Compound  Space group  Case  Functional  Result
Al<sub>5</sub>CoFe<sub>4</sub>  P4/mmm, no. 123  -  PBEsol+DMFT  largest paramagnetic-state d-shell local moment at long times 0.595 Bohr magnetons; largest instantaneous d-electron local moment 1.730 Bohr magnetons; mass enhancement factor 1.699
HgCrO<sub>2</sub>  R-3m, no. 166  lattice fixed to that of CrZnO<sub>2</sub>  PBEsol+DMFT  largest paramagnetic-state d-shell local moment at long times 2.797 Bohr magnetons; largest instantaneous d-electron local moment 2.973 Bohr magnetons
MnPd4Pt  C2/m  +1% biaxial strain in the (001) plane  PBEsol+DMFT  largest paramagnetic-state d-shell local moment at long times 4.092 Bohr magnetons; largest instantaneous d-electron local moment 4.169 Bohr magnetons
Pb<sub>3</sub>PdSr  I4mm, no. 107  -  PBEsol+DMFT  largest paramagnetic-state d-shell local moment at long times 0.000 Bohr magnetons; largest instantaneous d-electron local moment 0.643 Bohr magnetons; mass enhancement factor 1.003